First-principles data

| compound | space group | method | formation energy [eV/atom] |
|---|---|---|---|
| RbMg<sub>4</sub>P<sub>2</sub>Sb | P4/mmm, No. 123 | PBEsol | -0.54 |
| ordered Cd<sub>0.25</sub>Zn<sub>0.75</sub>S<sub>0.5</sub>Se<sub>0.5</sub> | Pm, No. 6 | PBEsol | -0.70 |